First-principles data

HSE06 at r2SCAN's lattice predicts that the (Vac_C + Al_Si) complex in 4H-carborundum (polytype 4H, total charge Q = -1, local symmetry Cs) (remark: the ground state's spin is unsure) has a mean distance from Al to 3 C neighbours (for the defect's Al) of 1.995 Å.